r²SCAN gives Cu2SiS3 (Imm2, no. 44) an atomic volume of 17 Å³ per atom.

OFR2 predicts that NbW3 intermetallic (Immm, no. 71) has a calculated energy band gap of 0.0 eV.

r²SCAN predicts that KTlIn2F4 (potassium thallium indium fluoride) (Pm, no. 6) has a calculated energy band gap of 1.1 eV.

GGA-PBEsol predicts that YScCS (P-3m1, no. 164) has an E_f of -1.3 eV atom⁻¹.

HISS gives Ba2ZnTe2F2 (P-4m2, no. 115) a calculated direct band gap of 2.702 eV.

GGA-PBEsol gives BaAu2Sn2 (I4/mmm) an E_f of -0.6 eV atom⁻¹.

HSE predicts that Cs3RbAu2P2 (cesium rubidium gold phosphide) (Pm, no. 6) has a wavenumber of the lowest-lying optical phonon at the Brillouin zone centre (negative if imaginary) of 22.85 1/cm.

HSE gives Sr2PbS3 (strontium lead sulfide) (P-3m1, no. 164) a calculated direct band gap of 2.783 eV.

GGA-PBEsol gives In5Ga2Sb3As4 (R3m, no. 160) (uniaxially strained by -3.6% along [0001]) a wavenumber of the lowest-lying optical phonon at the Brillouin zone centre (negative if imaginary) of 20.81 1/cm.

GGA-PBEsol gives D019 YMg3 (P63/mmc, no. 194) an electronic DOS in a window of about ±0.2 eV centered on the Fermi energy of 0.850 states/eV per atom, an arithmetic mean of the Voigt and Reuss shear moduli of 21.17 GPa, an aggregate Young's modulus Y (VRH) of 54.48 GPa, an elastic stiffness c11 of 71.59 GPa, an elastic stiffness c12 of 36.02 GPa and an elastic stiffness c13 of 19.37 GPa.

HISS gives AgCuAl2Se4 (silver copper aluminum selenide) (I-42m, no. 121) an elastic stiffness c13 of 53.02 GPa, an elastic stiffness c33 of 86.24 GPa, an elastic stiffness c44 of 31.59 GPa, a ν_H of 0.330, a polycrystalline P-wave velocity of 4.520 km/s and a transverse elastic wave velocity in the polycrystal of 2.277 km/s.

HSE predicts that Na2CuAs (sodium copper arsenide) (Cmcm, no. 63) (+2% strain along the [001] axis, no transverse cell relaxation) (remark: without LO-TO splitting) has a highest-frequency Γ mode without LO–TO splitting of 282 1/cm.